Computed values

F(O)–F(O) in low quartz (SiO2) (charge state 0) was studied in r2SCAN (remark: such values missed their lab check), where its initial-state O 1s core-level shift (CLS) in binding energy vs. pristine bulk, mean over 2 atoms 2.2 Å from the defect centre equals 0.03 eV, its mean O 1s BE shift vs. defect-free bulk in the initial-state approximation (2 atoms 3.4 Å from the defect centre, lower-valued of 2 groups at this distance) equals -0.06 eV, its initial-state chemical shift of the oxygen 1s binding energy, referenced to the perfect lattice, for the atom with the higher value of 2 distinct kinds lying 3.4 Å from the centre of the defect equals 0.18 eV, its initial-state O 1s BE shift vs. pristine bulk (one atom, 3.6 Å from defect center) equals 0.01 eV, its initial-state O 1s BE shift vs. pristine bulk (one atom, 3.8 Å from defect center) equals 0.14 eV and its oxygen 1s initial-state core-level shift (CLS) in binding energy with respect to the pristine crystal, for the one atom with the lower value among 2 inequivalent types 3.9 Å from the center of the defect equals -0.07 eV.

The 36 Zn atoms in non-crystalline In–Ga–Zn oxide with [In]:[Ga]:[Zn] = 5:1:6 (non-defective cell, melt-quench realization 3) was studied in r2SCAN (remark: such values missed their lab check; a learned potential made the glass), where its avg. ⁶⁷Zn QCC magnitude (C_Q, all sites) equals 20.5 MHz, its mean zinc-67 quadrupolar coupling magnitude C_Q for the 29 atoms with 4 oxygen nearest neighbours equals 20.3 MHz and its mean zinc-67 quadrupolar coupling magnitude C_Q for the 7 atoms with 5 oxygen nearest neighbours equals 21.8 MHz.

the gas-phase silylation reaction In(CH3)3 + SiHCl3 → In(SiCl3)(CH3)2 + CH4 was studied in PBE0-D3(BJ)//ωB97X-D3(BJ) (remark: not checked against measurements), where its ΔH of reaction at 298 K equals -68.5 kJ/mol.

The etch step (*Si)3Si• + C2F6(g) → (*Si)3SiF + CF3(CF2)(g) (the dangling bond taking F from C2F6) on Si(111), with one F on each top Si atom (1.15 nm² cell) was studied in HSE06-D3(BJ)//r2SCAN+rVV10 with a CCSD(T) cluster correction (remark: not checked against measurements), where its initial-state adsorption energy E_ads (negative values indicate binding) equals -0.18 eV, its overall reaction energy, separated reactants to separated products equals -0.31 eV, its energy of reaction from the isolated reactants to the adsorbed products, without desorption equals -0.45 eV and its desorption energy of the product molecule equals 0.14 eV.

Ruddlesden-Popper Sr2TiO4 with 2 Al for Ti and 1 O vacancy in 4 formula units (lowest arrangement found, stress-free, space group Cmmm, the ideal Ruddlesden-Popper cell's axes a ≤ b) was studied in PBEsol (remark: the same calculation in r2SCAN+rVV10 missed its lab check), where its soft-mode frequency (E ∥ a) equals 132 cm-1, its soft-mode frequency along the b axis equals 132 cm-1, its ω_soft (E ∥ c) equals 231 cm-1, its fraction of the a-axis ionic permittivity due to the soft mode equals 0.68, its Δε_soft/ε_ion along b equals 0.64 and its soft-mode fraction of the ionic dielectric tensor component ε_ion,cc equals 0.11.

gaseous Co(SiH3)(CO)3 (name: tricarbonyl(silyl)cobalt) was studied in binary-encounter-Bethe (BEB) theory on Hartree-Fock orbitals with an ωB97M-V threshold (remark: not checked against measurements; its ionization threshold is unsure; Hartree-Fock's electronic state may differ from DFT's), where its 8 eV total electron ionisation (EI) cross-section equals 0.0151 Å², its 10 eV total electron ionisation (EI) cross-section equals 0.414 Å², its 12 eV total electron ionisation (EI) cross-section equals 0.870 Å², its 15 eV total electron ionisation (EI) cross-section equals 1.73 Å², its 20 eV total electron ionisation (EI) cross-section equals 3.67 Å² and its 30 eV total electron ionisation (EI) cross-section equals 7.95 Å².

Within r2SCAN-D4//ωB97X-D3(BJ), gaseous Ga(EtCp)Me2 (name: (ethylcyclopentadienyl)dimethylgallium) (remark: not checked against measurements) is found to have a VIE of 7.81 eV, an adiabatic ionization energy (rearranged cation) of 7.21 eV, an electron affinity E(optimized neutral) − E(optimized anion) of 0.27 eV and a negative-ion vertical detachment energy of 1.27 eV.

Within ωB97M-V//ωB97X-D3(BJ), GeCl3(O2CH)⁺ → GeCl3⁺ + O2CH (gas phase) (remark: not checked against measurements) is found to have a 0 K dissociation energy of 1.86 eV.

4H-SiC(0001), with one H on each top Si atom, after adsorbing 1.0 HF per nm² (cell area 0.98 nm²) was studied in r2SCAN+rVV10 (remark: a rebuilt layer, which a real surface needn't reach; from a provisional projection; on the hexagonally stacked one of this polytype's two terraces), where its initial mean ICOHP of intact Si–C backbonds, surface Si later bonded to 1 added F equals -7.02 eV and its average Si-C back-bond ICOHP after surface modification (unbroken bonds, surface Si with 1 added F) equals -7.45 eV.

CH2C(C)CH adsorbed on Al-terminated RuAl(100) precovered with 1.9 tmm per nm² (1.07 nm² cell, tmm: trimethylenemethane) was studied in RPBE//rev-vdW-DF2 (remark: the same calculation in rev-vdW-DF2 missed its lab check on clean surfaces), where its formation energy referenced to gas-phase CH4 and H2 equals 7.19 eV and its weakening of adsorption relative to the clean surface (positive if weaker) equals 0.17 eV.

Within r2SCAN-D4//ωB97X-D3(BJ), the process CHF2(g) + e⁻ → CF2(g) + H⁺(g) + 2e⁻ (remark: not checked against measurements) is found to have a reaction threshold energy from thermochemistry at 0 K of 16.57 eV.

Within HSE06 on r2SCAN geometries, an O atom (bonded to 2 In and 1 Ga; 2.88 Å from the defect) at an O vacancy (charge 0; the missing O was bonded to 3 In; nearest metals In at 1.7 Å, In at 1.8 Å, In at 2.1 Å, Zn at 3.1 Å and In at 3.2 Å) in amorphous InGaZnO4 (remark: such values missed their lab check; a learned potential made the glass) is found to have an oxygen-17 quadrupolar coupling C_Q of 5.71 MHz.

S at the Σ3 (112)[1-10] symmetric tilt grain boundary in fcc Cu (substituting for Cu, 1.6 solute atoms per nm²) was studied in r2SCAN + Landauer transport (remark: this method missed its lab check on pure metals' clean boundaries; may not be converged), where its RA_doped − RA_clean equals 0.254 fΩ m², its specific resistance (resistance × area) equals 0.359 fΩ m², its average electron reflection coefficient equals 28.8 % and its Landauer–Büttiker conductance per unit area equals 0.8022 ×10¹⁵ S/m².

Within optB86b-vdW on r2SCAN geometries, cobalt diffusing interstitially in Ti5Si3 (No. 193) (remark: not checked against measurements) is found to have an E_m along [001] of 0.44 eV, an upper bound on the barrier to 3D long-range migration, E_m of 2.33 eV and a highest saddle-point energy along the Co diffusion path relative to bulk Co of 0.74 eV.

An As atom (bonded to 3 O) of gaseous triethoxyarsine (As(OEt)3) (isolated molecule) was studied in r2SCAN ΔSCF on r2SCAN+rVV10 geometries (remark: its lab check passed, but lacked some of these elements; its calibration, in a metal, may not carry over), where its arsenic 3d5/2 ionisation energy referred to the vacuum level and calibrated against one measured line equals 49.51 eV.

Within HSE06, oxygen vacancy with incorporated fluorine near the interface between amorphous HfO2 and the amorphous InGa3Zn2O8 beneath it (1.4 angstroms inside the InGa3Zn2O8 (amorphous) from interface 1) (remark: one site in one model; shallow levels aren't counted; includes a wider rearrangement of the stack) is found to have a lowest-formation-energy charge state across the whole amorphous InGa3Zn2O8 band gap of 1 e.

the aqueous conversion of [Fe(CN)4(H2O)2]²⁻ (octahedral, singlet, ligand bound by 4 C) to [Fe(CN)4]²⁻ (tetrahedral, quintet, ligand bound by 4 C) (balanced by liquid water; ligand, in any protonation state: cyanide) was studied in PBE0-D3(BJ)/SMD//B3LYP-D4 with no outer waters (remark: not checked against measurements; a species may have a lower form), where its ΔG° at 25 °C equals -34.6 kJ/mol.

Within binary-encounter-Bethe (BEB) theory on Hartree-Fock orbitals with an ωB97M-V threshold, gaseous ReO3 (name: rhenium trioxide) (remark: not checked against measurements; its ionization threshold is unsure; Hartree-Fock's electronic state may differ from DFT's) is found to have a σ_max (total electron-impact ionization) of 7.22 Å² and an electron energy at which the ionization cross section peaks of 100 eV.

The point defect Ag(Hf) in monoclinic HfO2 (No. 14) (M_tot = 1 μ_B at q = 0, M_tot = 0 μ_B at q = -1) was studied in HSE06 (remark: one charge is never the lowest (negative U)), where its ΔQ in the one-dimensional configuration coordinate diagram (0/-1) equals 3.39 amu^½ Å and its max. atomic displacement, 0/-1 equals 0.20 Å.

Within r2SCAN-D4//ωB97X-D3(BJ), the gas-phase dissociative ionization e⁻ + tBuNHNH2 → tBu⁺ + N2H3 + 2 e⁻ (parent molecule: tert-butylhydrazine) is found to have a reaction threshold energy from thermochemistry at 0 K of 9.08 eV.

Within r2SCAN, C-substituted GaAs (F-43m, 1.56% C occupancy on the As site, 3.4×10²⁰ cm⁻³) (periodically doped with neutral impurities, r2SCAN cell parameters from before doping) (remark: the same calculation in HSE06 missed its lab check) is found to have a rigid-band optical mass change on switching on spin-orbit coupling (undoped host at the same hole concentration) of 23 %.

an M-phase (P21/c) ZrO2 (-101) film with 6 layers of metal ions and vacuum on both sides (clean slab) was studied in r2SCAN+rVV10 (remark: not checked against measurements), where its average cation Bader charge in cation layer 1 from the surface (averaged over both surfaces) equals 2.59 e, its average cation Bader charge in cation layer 2 from the surface (averaged over both surfaces) equals 2.66 e and its average cation Bader charge in cation layer 3 from the surface (averaged over both surfaces) equals 2.67 e.

the gas-phase reaction Ta(NtBu)(NEt2)3 + H2 → Ta(NtBu)H(NEt2)2 + HNEt2 was studied in transition-state theory on PBE0-D3(BJ) (remark: not checked against measurements), where its log10(k′/s⁻¹), with k′ the pseudo-first-order rate constant at 100 Pa co-reactant and 200 °C equals -7.6, its log10(k′/s⁻¹), with k′ the pseudo-first-order rate constant at 100 Pa co-reactant and 300 °C equals -5.7 and its log10(k′/s⁻¹), with k′ the pseudo-first-order rate constant at 100 Pa co-reactant and 400 °C equals -4.3.

Within r2SCAN with HSE06 band edges, Au on C's site in C (Fd-3m) (in the growth that favours it most, with chemical potentials relative to the elements of 0 eV for Au and 0.12 eV for C) (remark: not converged with the cell's size; not checked against measurements) is found to have a defect formation energy ΔH_D,q (q = +1, E_F = E_V) of 13.69 eV, a defect formation energy ΔH_D,q (q = 0, E_F = E_V) of 15.55 eV, a defect formation energy ΔH_D,q (q = -1, E_F = E_V) of 19.17 eV, a defect formation energy ΔH_D,q (q = -2, E_F = E_V) of 23.89 eV and an E_form (E_F at midgap) of 15.55 eV.

Within BEEF-vdW on rev-vdW-DF2 geometries, an ordered monolayer of the amine C6H7N (R-NH2 → RNH2*, R = phenyl) on clean anatase TiO2(101) surface (packing density 2.58 molecules/nm², 1 per supercell) (remark: this kind of calculation missed its lab check; such changes were mostly too negative) is found to have a surface-dipole contribution to the work function change on coating (vacuum-level step, no band bending) of -1.46 eV.

Within ωB97M-V//PBE0-D3(BJ), gaseous Ga(acac) (acac: acetylacetonato) is found to have an electronic ground-state spin multiplicity of 1.

Within PBE0-D3(BJ)/SMD//B3LYP-D4 with no outer waters and a literature proton hydration energy, the aqueous half-reaction [Fe(CN)3(H2O)3] + e⁻ ⇌ [Fe(CN)3(H2O)3]⁻ (ligand, in any protonation state: cyanide) (remark: the same calculation in ωB97M-V/SMD missed its lab check; the method's mean absolute error on like measurements is 0.38 V; a species may have a lower form) is found to have a standard reduction potential vs. SHE of 0.72 V.

gaseous WOI (name: iodooxotungsten) was studied in ωB97X-D3(BJ), where its harmonic frequency ω_1 (of 3 modes, lowest first) equals 110 cm-1, its harmonic frequency ω_2 (of 3 modes, lowest first) equals 221 cm-1 and its harmonic frequency ω_3 (of 3 modes, lowest first) equals 1053 cm-1.

The reaction [C2H3O2]* + Mo(NtBu)2(NMe2)2 → NMe2* + [C2H3O2]Mo(NtBu)2(NMe2) (Mo(NtBu)2(NMe2)2 = bis(tert-butylimido)bis(dimethylamido)molybdenum) at a full inhibitor layer of acetic acid (bound by AcOH + NH2* → C2H3O2* + NH3; 4.3 per nm²) on amorphous Si3N4 film surface with NH2 and NH site densities of 4.3 and 4.3 nm⁻², respectively (supercell area of 1.16 nm²) was studied in r2SCAN+rVV10 (remark: an unconfirmed saddle; one patch of a glass that a learned potential made; other bonds change too; the slab has a lower form), where its Mo–O distance between the reacting atoms in the transition state equals 2.17 Å, its N–Si distance between the reacting atoms in the transition state equals 1.85 Å, its Mo–N distance between the reacting atoms in the transition state equals 2.41 Å and its O–Si distance between the reacting atoms in the transition state equals 2.21 Å.

Within RPBE//rev-vdW-DF2, the reaction HCl* → Cl* + H* on Al/Ni-terminated NiAl(110) precovered with 8.5 Cl per nm² (A = 0.94 nm²) (remark: not checked against measurements) is found to have a reaction energy for separately adsorbed reactants and products of 0.87 eV.

Within HSE06 on r2SCAN geometries, an In atom (bonded to 6 O; 3.97 Å from the defect) at interstitial H (charge +1; as a hydroxyl; nearest metals Ga at 2.4 Å, Zn at 2.8 Å, In at 2.8 Å, In at 3.4 Å and In at 3.5 Å) in non-crystalline In–Ga–Zn oxide with [In]:[Ga]:[Zn] = 2:3:1 (remark: such values missed their lab check, which had only other elements; a learned potential made the glass) is found to have a ¹¹⁵In NQCC (C_Q) of -235 MHz.

An In atom (bonded to 6 O; 3.26 Å from the defect) at interstitial H (charge -1; as H on metal; nearest metals In at 1.8 Å, In at 2.0 Å, In at 2.5 Å, In at 3.3 Å and In at 3.7 Å) in amorphous In2O3 was studied in r2SCAN (remark: not checked against measurements; a learned potential made the glass; usually not the lowest form at this charge; without the cell's charged background, about 0.2 eV higher per unit of positive charge; with the core hole its sign may differ), where its In 1s binding energy shift without final-state effects, relative to the In average in the defect-free film equals -0.45 eV and its In 1s BE shift (initial state only, same atom, defective minus pristine) equals -0.04 eV.